MS2 predicts that trigonal Ge2 Sc2 Te5 in P-3m1, trigonal (biaxially strained by +2.4% in the (0001) plane) has a computed band gap of 0.69 eV.
r²SCAN+D4 gives In2Si2O7 in C2/m (+2% biaxial strain in the (001) plane) a computed band gap of 3.37 eV.
DFT-PBEsol predicts that monoclinic manganese zinc aluminum telluride (MnZnAl₄Te₈) in C2, monoclinic (biaxially strained by +0.5% in the (001) plane) has a computed band gap of 0.45 eV.
When Ga0.5In0.5As (alloy, F-43m) at ambient pressure is measured, the band gap is 0.75 eV. DFT (LDA) predicts that CuPt-ordered InGaAs₂ in R3m, rhombohedral (under 1 GPa) has a computed band gap of 0.00 eV.
PBEsol+SOC predicts that trigonal Al1 B1 N1 P1 in P3m1, trigonal (under 5 GPa) has a computed band gap of 1.06 eV.
DFT-PBEsol gives orthorhombic Ge1 Sc2 Se2 Te2 in Imm2, orthorhombic (under 4 GPa) a computed band gap of 0.00 eV.
DFT-PBE predicts that orthorhombic Fe₂Pt₃PdNi₂ intermetallic in Pmm2, orthorhombic (at the lattice parameters of Fe₂Co₃PdNi₂) has a computed band gap of 0.00 eV.
DFT (LDA) predicts that trigonal lanthanum aluminum telluride (LaAlTe₃) in P3m1, trigonal has a computed band gap of 0.46 eV.